First-principles data

Formula & System & Theory & Remark & Log10 of the prefactor of the reaction from the adsorbed state in s⁻¹ (250 °C) & Log10 of the rate constant of the reaction from the adsorbed state in s⁻¹ (250 °C) \\
\hline
clean W(110) surface & reaction [C6H13S]* + Hf(NMe2)4 → NMe2* + [C6H13S]Hf(NMe2)3 (Hf(NMe2)4 = tetrakis(dimethylamido)hafnium) at a full inhibitor layer of hexanethiol (bound by HexSH → C6H13S* + ½ H2; 6.1 per nm²), less one molecule per cell,, 1.48 nm² slab cell, gas phase at 10 Pa & transition-state theory on r2SCAN+rVV10 & not checked against measurements; from a constrained structure, not a true saddle; the reference layer relaxed to a lower form; with estimated vibrations & 8.5 & -51.6 \\